| compound | symmetry | system | method | work function [eV] |
|---|---|---|---|---|
| SrIn2P2 (strontium indium phosphide) | P6_3/mmc | (10-10) surface | r2SCAN+rVV10 | 3.28 |